Simulation summary

## reaction Ru(cod)(CO)3* → Ru(cod)(CO)2* + CO* on Ru(0001) precovered with 7.5 O per nm², 1.59 nm² cell, cod: 1,5-cyclooctadiene
optB88-vdW//rev-vdW-DF2 results
remark: the same calculation in rev-vdW-DF2 missed its lab check on clean surfaces' barriers; the barrier may be far too high, as the path may not begin at the reactant's lowest pose
energy of the transition state relative to the gas-phase reactant: -2.46 eV

## splitting of surface-bound SiH$_4$ into adsorbed SiH$_3$ and one hydrogen adatom on the silicon-terminated (10$\bar{1}$2) face of NbSi$_2$ precovered with 16.9 niobium atoms per square nanometer, cell cross-section 1.53 nm^2
rev-vdW-DF2 results
remark: this method missed its lab check on clean surfaces' barriers; the surface itself rearranges; counts from the reactant's rearranged layer; the layer is metastable
energy of the transition state relative to the gas-phase reactant: -2.31 eV

## decomposition of SiCl$_3$N(C(CH$_3$)(NCH(CH$_3$)$_2$))(CH(CH$_3$)$_2$)* to iPr-amd* and SiCl$_3$* on the Ni/Si termination of NiSi(010) (b < a < c axis convention), iPr-amd: N,N'-diisopropylacetamidinate
rev-vdW-DF2 results
remark: this method missed its lab check; the path may rise further; only an estimate, as no saddle converged
energy of the transition state relative to the gas-phase reactant: -0.31 eV

## the reaction Si3H8* → SiH3SiHSiH3* + H* on Si-terminated C54-TiSi2(111) precovered with 4.4 CH3CH(CH3)O per nm², 1.36 nm² cell
r2SCAN+rVV10//rev-vdW-DF2 results
remark: the same calculation in rev-vdW-DF2 missed its lab check on clean surfaces' barriers; the layer has a lower arrangement that the search missed; the surface itself rearranges; counts from the reactant's rearranged layer; the top may be too high, as its layer is in a higher form than the reactant's; the search may have missed a lower arrangement of the layer
energy of the transition state relative to the gas-phase reactant: 1.50 eV

## the reaction AlH3(N(CH3)3)* → AlH2(N(CH3)3)* + H* on Al/Ir-terminated IrAl(110) precovered with 6.8 Cl per nm², 1.02 nm² cell
rev-vdW-DF2 results
remark: this method missed its lab check on clean surfaces' barriers; the saddle has no imaginary mode on a rigid slab; any barrier to entering the layer is left out
energy of the transition state relative to the gas-phase reactant: -3.17 eV

## the reaction Cu(hfac)(cod)* → Cu(cod)* + hfac* on Al-terminated θ-CuAl2(001) precovered with 3.8 CH3 per nm², 1.83 nm² cell, cod: 1,5-cyclooctadiene, hfac: hexafluoroacetylacetonate
r2SCAN+rVV10//rev-vdW-DF2 results
remark: the same calculation in rev-vdW-DF2 missed its lab check on clean surfaces' barriers; the surface itself rearranges; the search may have missed a lower arrangement of the layer
energy of the transition state relative to the gas-phase reactant: -3.06 eV

## SiH$_3$CH$_3$* dissociating to SiH$_2$CH$_3$* + H* on Co/Si-terminated CoSi(100) at 2.6 acac/nm², 1.56 nm² cell, acac: acetylacetonate
rev-vdW-DF2 results
remark: this method missed its lab check on clean surfaces' barriers; any barrier to entering the layer is left out; the top lies below the separated reactants or products
energy of the transition state relative to the gas-phase reactant: -0.26 eV

## the reaction N2H4* → 2 NH2* on Mo(110) precovered with 4.5 N(CH3)2 per nm², 1.12 nm² cell
RPBE//rev-vdW-DF2 results
remark: the barrier may be too high, as the path starts above the reactants' lowest state; the layer rearranges into a higher form than its reference, and a lower one may exist; any barrier to entering the layer is left out
energy of the transition state relative to the gas-phase reactant: 1.40 eV

## reaction IrCp(CO)2* → IrCp(CO)* + CO* on Ir(111) precovered with 3.7 NH per nm², cell cross-section 1.61 nm^2
r2SCAN+rVV10//rev-vdW-DF2 results
remark: the same calculation in rev-vdW-DF2 missed its lab check on clean surfaces' barriers; the layer has a lower arrangement that the search missed; the search may have missed a lower arrangement of the layer
energy of the transition state relative to the gas-phase reactant: -2.97 eV

## SiH$_2$I$_2$* → SiH$_2$I* + I* on Mo$_3$Si(110), Si-terminated, 3.7 N(CH$_3$)$_2$ nm⁻² precoverage, cell cross-section 1.35 nm^2
rev-vdW-DF2 results
remark: this method missed its lab check on clean surfaces' barriers; the layer rearranges into a higher form than its reference, and a lower one may exist; the search may have missed a lower arrangement of the layer; any barrier to entering the layer is left out
energy of the transition state relative to the gas-phase reactant: -1.20 eV

## reaction Rh(acac)(cod)* → Rh(cyclo[CH2CH2CHCHCH2CHCHCH])(acac)* + H* on Rh(111) precovered with 5.7 NH per nm², 1.57 nm² cell, acac: acetylacetonate, cod: 1,5-cyclooctadiene
r2SCAN+rVV10//rev-vdW-DF2 results
remark: the same calculation in rev-vdW-DF2 missed its lab check on clean surfaces' barriers; any barrier to entering the layer is left out; the slab's lower magnetic state isn't used
energy of the transition state relative to the gas-phase reactant: -0.46 eV

## reaction Ni(iPr-amd)2* → Ni(CH$_3$CH(CH$_3$)NC(CH$_3$)NC(CH$_3$)CH$_3$)(iPr-amd)* + H* on Al/Ni-terminated NiAl(110) precovered with 4.9 C$_2$H$_5$ per nm², 1.64 nm² cell, iPr-amd: N,N'-diisopropylacetamidinate
RPBE//rev-vdW-DF2 results
remark: the barrier may be too high, as the path starts above the reactants' lowest state
energy of the transition state relative to the gas-phase reactant: 3.22 eV